{"formula": "Si(100)-(2×1), with one Br on each dimer atom", "case": "one impact of a neutral 5 eV Cl atom, incident along the normal, aimed at a point 0.1 Å from the highest Si atom, on a line that passes 0.77 Å from Br 2.1 Å above the top and 0.10 Å from Si at the top, slab at 0 K, depths below the host's highest atom, negative above it", "xc": "r²SCAN molecular dynamics", "remark": "one trajectory, not a mean", "nearest-neighbor distance of the projectile at t = 78.4 fs [angstrom]": 2.78, "nearest-neighbor distance of the projectile at t = 98.9 fs [angstrom]": 2.60, "nearest-neighbor distance of the projectile at t = 119.8 fs [angstrom]": 2.62, "nearest-neighbor distance of the projectile at t = 140.8 fs [angstrom]": 2.83, "nearest-neighbor distance of the projectile at t = 182.8 fs [angstrom]": 3.55, "nearest-neighbor distance of the projectile at t = 203.8 fs [angstrom]": 3.96}